How well do first-principles methods describe alpha-Li2MnSnS4?

Density. Calculations give 2.97 g/cm³ with r²SCAN. Experiment gives 2.981 g/cm³ (α, orthorhombic, calculated from X-ray cell).